DFT results

crystal & case & functional & remark & net Bader charge of the molybdenum atom in the ground state [e] & Bader charge of Mo with the core hole (hole charge included) [e] \\
\hline
bare Mo(110) & surface Mo atom (bonded to 10 Mo, and to C and Al of the adsorbate; 0.1 Å above the adsorbate-free surface's top heavy atom) beside the adsorbed product of the step AlMe2* → AlMe* + Me* (earlier: AlMe3 monomer dissociates at its bond to Me), coverage 0.89 per nm² & r²SCAN on r²SCAN+rVV10 geometries & the product may have lower forms & 0.22 & -0.24 \\